At the vdW-DF2 level, AlH3(NMe3) adsorbed on bare Mo(110) (coverage 0.89 × 10¹⁴ cm⁻², molecular state) (remark: at best metastable, as a reacted form is lower in r2SCAN+rVV10) shows a shortest bond from adsorbate Al to surface Mo of 2.65 Å.